Computed values

At the r2SCAN meta-GGA level, Ta₂MoN₅ (space group P2/c, No. 13) shows a theoretical smallest direct band-gap energy E_g,dir of 0.49 eV.
According to r2SCAN+rVV10, Ag₂Hg₂GeO₅ (space group C2, No. 5) has a theoretical smallest direct band-gap energy E_g,dir of 0.24 eV.
According to r2SCAN meta-GGA, BaHgGe₂O₆ (space group P3̄1m, No. 162) has a theoretical smallest direct band-gap energy E_g,dir of 2.33 eV.
According to r2SCAN meta-GGA, Sr₂AlSbO₅ (space group P2₁, No. 4) has a theoretical smallest direct band-gap energy E_g,dir of 3.71 eV.